Simulation summary

Cu₂CdSnS₂TeSe (P1) by HSE06 -> ΔH_f -0.47 eV per atom
Ga₄AlSb₅ (I4̄) by HISS -> calculated direct gap E_g,dir 1.539 eV, harmonic mean of the directional hole effective masses 0.132 mₑ, Hill-averaged shear modulus G_H 38.51 GPa, VRH-averaged elastic modulus E 95.00 GPa, c11 103.5 GPa, c12 33.67 GPa; vs expt.: Al0.2Ga0.8Sb (alloy, F-43m): band gap = 0.94 eV (300 K, cast ingot, p-type 8.6e17 to 2.8e18 cm-3, optical)
Be₂Zn₂Te₃S (Pm) by PBEsol -> harmonic mean of the directional hole effective masses 0.398 mₑ, Hill-averaged shear modulus G_H 33.28 GPa, VRH-averaged elastic modulus E 84.06 GPa, maximum zone-centre phonon frequency ω_max of the modelled cell 531.0 1/cm, mixing enthalpy with respect to Pmn21 BeZnTe₂ and Pmn21 BeZnS₂ 53.42 meV/atom, Poisson's ratio (Voigt–Reuss–Hill average) 0.263
BaMg2SeS2 (Immm) by PBEsol -> atomic volume 23.5 Å³ per atom
AuAg₂ (C2/m), under biaxial strain of -0.75% in the (001) plane by PBEsol (remark: without LO-TO splitting) -> maximum zone-center phonon frequency (no LO-TO splitting) 173 1/cm
GeC (R3̄m), -1.5% biaxial (0001) strain at constant perpendicular cell length by PET-OMat-S (machine-learned potential) -> strain energy per atom 7.765 meV/atom, ⟨σ_∥⟩ (tension positive) -6.761 GPa
BaTeSe₂ (P4mm), under biaxial strain of +1% in the (001) plane by PBEsol (remark: doubtful: the k-points may have missed a band edge, or a crossing of bands) -> density of states within about 0.2 eV of the Fermi energy 0.046 states/eV per atom
SrAl₄O₇ (C2/c) by CAM-B3LYP -> calculated E_g 8.85 eV; vs expt.: SrAl4O7 (C2/c): optical gap = 5.11 eV (powder, doped with 15% Dy3+, combustion synthesis, UV absorption)
KInCl₃ (R3) by HSE06 -> calculated direct gap E_g,dir 3.376 eV
spinel Ni₂GeO₄, under 16 GPa pressure by PBEsol+SOC -> magnetic moment per atom 0.57 μ_B/atom
InAlP₂ (P4̄m2) by r²SCAN -> density 3.677 g/cm^3, average distance from each atom to its closest neighbor 2.443 Å, a 4.018 Å, cell length c 11.40 Å, mean distance d_avg of the 4 nearest atoms from the P site 2.465 Å
SrCuAgGeS₃Se (P1) by PBEsol -> v_t (polycrystal) 1.986 km s⁻¹, Debye temperature derived from elastic moduli 239.6 K, harmonic mean of the directional hole effective masses 2.674 mₑ
Mg3Zn2O5 (R-3m) by r²SCAN -> a 2.994 Å, cell length c 36.53 Å, density 4.984 g/cm^3, average distance from each atom to its closest neighbor 2.104 Å, shortest bond length from Mg to its first coordination sphere 2.093 Å, d_max from Mg to its first coordination shell 2.109 Å
InS (R3̄m) by LDA -> lowest zone-centre optic mode frequency (negative when imaginary) 47.26 1/cm
RbN3 (R-3m), on the lattice of KN3 by PBEsol -> calculated direct gap E_g,dir 4.408 eV
Mg₂ZrTi (P4mm) by r²SCAN -> atomic volume 21.3 Å³ per atom